crystal, system, functional, remark, result
interstitial Mg in amorphous In2O3, "charge +2, Fermi level at mid-gap, mean over cells' lowest sites", r2SCAN+rVV10 on r2SCAN geometries, not checked against measurements; a learned potential made the glass, heat of solution relative to bulk Mg -5.42 eV; solution energy relative to a free magnesium atom -7.24 eV
low quartz (silica), "O self-interstitial next to C replacing Si (O_i–C_Si), charge +1, spin 1/2, about C1 symmetry, nucleus: O with 1 O at 1.33 Å, part of the defect and with the most spin", HSE06 hybrid DFT, -, spin-up minus spin-down p occupation in the atom's PAW sphere 0.600 electrons